- SrAl2TiO6 [R32, no. 155]: DFT-PBEsol lattice parameter a 5.192 Å, c-axis lattice parameter 12.91 Å, density ρ 4.719 g/cm^3, average nearest-neighbor distance 1.907 Å
- NbWS3Se [P3m1, no. 156], uniaxial strain ∥ [11-20]: -1%: PBE+D3(BJ) lattice parameter a 3.258 Å, c-axis lattice parameter 12.14 Å, density ρ 6.765 g/cm^3, average nearest-neighbor distance 2.453 Å, shortest center-to-vertex distance in the Nb coordination polyhedron 2.452 Å, maximum distance from Nb to its first-shell neighbors 2.461 Å
- Ni4MgSn [P-6m2, no. 187], 10 GPa: DFT-PBEsol lattice parameter a 4.115 Å, c-axis lattice parameter 4.978 Å, density ρ 8.595 g/cm^3, average nearest-neighbor distance 2.400 Å, mean bond length between the Sn site and its 11 nearest neighbours 2.568 Å
- GeF2 [Pnma, no. 62]: rev-vdW-DF2 lattice parameter a 8.338 Å, lattice parameter b 5.310 Å, c-axis lattice parameter 4.328 Å, density ρ 3.835 g/cm^3, average nearest-neighbor distance 1.904 Å, shortest center-to-vertex distance in the F coordination polyhedron 1.859 Å [experimental value: GeF2 (orthorhombic, P212121): density = 3.64 g/cm³ (298 K)]
- CuNi3Sn2Bi [Cm, no. 8]: DFT-PBEsol lattice parameter a 11.92 Å, lattice parameter b 3.992 Å, c-axis lattice parameter 5.225 Å, density ρ 9.671 g/cm^3, average nearest-neighbor distance 2.521 Å, cell angle beta (conventional cell) 108.7 °
- CoNiCuSn [P21/m, no. 11], uniaxial strain ∥ [001]: +0.75%: DFT-PBE lattice parameter a 4.695 Å, lattice parameter b 4.270 Å, c-axis lattice parameter 5.390 Å, density ρ 9.218 g/cm^3, average nearest-neighbor distance 2.570 Å, shortest center-to-vertex distance in the Ni coordination polyhedron 2.545 Å
- Na2TiO3 [C2/c, no. 15], uniaxial strain ∥ [001]: -0.5%: DFT-PBEsol lattice parameter a 5.302 Å, lattice parameter b 9.189 Å, c-axis lattice parameter 10.85 Å, density ρ 3.615 g/cm^3, average nearest-neighbor distance 2.068 Å, shortest center-to-vertex distance in the Ti coordination polyhedron 1.972 Å [experimental value: unstrained Na2TiO3 (phase not stated): density = 3.19 g/cm³]
- corundum-type Mn2O3 [R-3c, no. 167]: DFT-PBE lattice parameter a 4.999 Å, c-axis lattice parameter 13.99 Å, density ρ 5.195 g/cm^3, average nearest-neighbor distance 1.978 Å [experimental value: a = 5.04, c = 14.12 Å (corundum); Mn2O3 (Ia-3): density = 4.81 g/cm³ (given as specific gravity)]